Computed values

trigonal ordered WS0.5Se1.5 in P3m1, no. 156, uniaxial [1-100] strain of -0.75% by rVV10 => strain energy 0.749 meV/atom, σ (uniaxial, tension positive) -1.376 GPa
HfWSiPd in Pmmm, on the lattice of HfWSiGe by PET-OMAD-S (machine-learned potential) => softest optical mode frequency at q = 0 (negative if unstable) 46.57 cm^-1
B1 SrSe by DFT-LDA => average electron effective mass 0.38 m_0
cubic Pd in Fm-3m, no. 225 by GGA-PBE => elastic stiffness constant C44 66.90 GPa [expt.: C44 71.7 GPa (single crystal, 300 K, adiabatic)]
rocksalt RbCl in Fm-3m, no. 225, at 6 GPa by HSE06@PBE => calculated smallest direct gap 6.969 eV [expt.: RbCl (rocksalt, Fm-3m) at ambient pressure: band gap 8.2 eV (80 K, direct, Γ15(3/2)-Γ1 interband threshold, optical absorption)]
orthorhombic ordered W0.75Mo0.25Se2 in Imm2, no. 44, biaxial ε∥ = +1.6%, (010) plane by GFN1-xTB (tight binding) => volume per atom 19.6 Å³/atom
tetragonal CuBiO2 in P4mm, no. 99 by GGA-PBEsol => unit cell dimension a 4.020 Å, lattice constant c 3.460 Å, theoretical density 9.045 g/cm3, avg. NN distance rNN 2.104 Å, minimum distance from O to its nearest neighbors 2.035 Å, longest O bond length in the first coordination shell 2.035 Å
orthorhombic Rb2YTe2F in Cmmm, no. 65 by PET-MAD-S 1.6 (machine-learned potential) => softest optical mode frequency at q = 0 (negative if unstable) -180.6 cm^-1
Ag5CuIn2 in Pmm2, +3.6% shear strain between [100] and [001] by GGA-PBE => DOS within ~0.2 eV of EF 0.337 states/eV per atom, strain energy 1.992 meV/atom, τ_shear 0.884 GPa
orthorhombic NaScZr2O6 in Amm2, no. 38 by GGA-PBE => directionally averaged hole effective mass (harmonic mean) 1.857 m_0
trigonal Ge2SbGaTe5 in P3m1, no. 156, biaxial ε∥ = +2%, (0001) plane by rev-vdW-DF2 => strain energy 4.242 meV/atom, half-trace of the in-plane stress tensor (compression negative) 1.202 GPa
Ta3VC4 in C2/m by GGA-PBE => volume per atom 10.8 Å³/atom
trigonal Ba3PbMn4O12 in P-3m1, no. 164 by PET-OMat-S (machine-learned potential) (remark: not the ground state) => B0 109 GPa
CdI2-type TiTe2, under biaxial strain of -2.4% in the (0001) plane, other dimensions fixed by rev-vdW-DF2 => softest optical mode frequency at q = 0 (negative if unstable) 101.4 cm^-1
tetragonal ScAu2 in I4/mmm, no. 139 by WC => DOS within ~0.2 eV of EF 0.353 states/eV per atom, Fermi-surface average of vF 5.752 10⁵ m/s
LuY2Ni2 in Pnnm by GGA-PBE => volume per atom 22.0 Å³/atom